Simulation summary

Compound & Space group & Method & Result \\
\hline
La$_{2}$PdPt$_{4}$Si$_{3}$ & P-4m2 & DFT (r2SCAN) & resistivity–mean free path product along the worst axis 36.2 ×10⁻¹⁶ Ω m² \\
BaLaAuSe3 & Cmcm & r2SCAN+rVV10 & avg. Bader charge (Ba) 1.46 e; avg. Bader charge (La) 1.83 e; avg. Bader charge (Au) -0.23 e; avg. Bader charge (Se) -1.02 e \\
Ba$_{4}$InTe$_{5}$ & I4 & hybrid DFT (HSE06) & highest In on-site moment magnitude within atom-centered spheres 0.21 μB \\
Na$_{2}$PmPuTe$_{4}$ & P2/m & r2SCAN+rVV10 shifted to the HSE06 gap & principal refractive index at 589 nm (axis nearly normal to the ab plane) 2.65; index of refraction along b at a wavelength of 589 nm 2.94; 589 nm refractive index along an indicatrix axis inclined at 5° to a 3.13 \\
C$_{14}$H$_{12}$BNO$_{8}$ & P-1 & r2SCAN+rVV10 & avg. Bader charge (C) 0.39 e; avg. Bader charge (H) 0.34 e; avg. Bader charge (B) 2.31 e; avg. Bader charge (O) -1.30 e; avg. Bader charge (N) -1.38 e \\
Ni$_{8}$Si$_{2}$P & C2/m & DFT (r2SCAN) & nickel 3d density of states at the Fermi energy per eV per nickel atom 0.39; silicon 3p density of states at the Fermi energy per eV per silicon atom 0.21; phosphorus 3p density of states at the Fermi energy per eV per phosphorus atom 0.18 \\
RbZn$_{4}$As$_{3}$ & R-3m & DFT (r2SCAN) & ab-plane hole mass 0.34 m0; m*$_{h}$,∥c 2.6 m0 \\
Zn$_{3}$Mn$_{2}$Ta$_{4}$O$_{16}$ & P1 & hybrid DFT (HSE06) & calculated minimum direct band gap 3.22 eV; calculated E$_{g}$^SOC 3.15 eV \\